Ir (Fm-3m, No. 225), brittle cleavage along a (111) sheet of Te solutes occupying Ir lattice sites, 1 Te per 4 primitive in-plane unit cells (planar density 3.91 × 10¹⁴ cm⁻²), electrically neutral cell, fracture plane between layers initially 2.22 Å apart by r2SCAN (remark: not checked against measurements) -> change in rigid work of separation per Te atom relative to the pure crystal -2.15 eV, σ_max of the rigid traction–separation curve 30.3 GPa, relative shift of the maximum traction from the pure-crystal value -28.7 %